Computed values

Formula  Space group  Theory  Remark  Highest zone-center phonon [cm-1]
LiGaGeSeS3  No. 1  PET-OMat-S+D3(BJ) (machine-learned potential)  without LO-TO splitting  400
VTiSi2C4  P3m1  HSE06  without LO-TO splitting  869
Cu2SnBr6  R-3  vdW-DF2  without LO-TO splitting  184
Zr2HgN  No. 63  HSE06  without LO-TO splitting  542